First-principles data

Compound; Symmetry; System; Method; Result
ordered Cd0.6Zn0.4Te; I-4m2; -; PET-OMAD-S (machine-learned potential); "elastic constant C44 23.70 GPa; polycrystalline Poisson's ratio ν (Hill average) 0.321; aggregate compressional wave velocity VP 3.357 km s⁻¹; shear sound speed (polycrystalline) 1.723 km s⁻¹; θD from elastic constants 181.6 K"
Nb9AsO25; P4/n; +3% uniaxial strain along [110]; HSE06; calculated E_gap 3.7 eV
WScB2; Amm2; with the lattice vectors of TiWB2; r2SCAN; DOS near EF (about ±0.2 eV) 0.288 states/eV per atom
Cu4Cl2IBr; I-4; -; AM05; directional harmonic mean hole mass ⟨1/mh*⟩⁻¹ 0.616 mₑ